DFT results

Compound, System, Theory, Remark, "F local vibrational mode (LVM) frequency, lowest of three, host frozen [cm⁻¹]", "F local vibrational mode (LVM) frequency, middle of three, host frozen [cm⁻¹]", "ν_max(F) (highest of 3 modes, fixed host) [cm⁻¹]"
subsurface interstitial F under the Si-terminated hexagonal MoSi2(10-11) surface, "the most weakly bound atom of an adsorbed layer of 5.6 F atoms/nm² (4 per cell), with the others left on the surface, most stable site 2.15 to 4.3 Å deep", rev-vdW-DF2, "metastable, as a structure with a displaced host atom lies lower", 267, 327, 484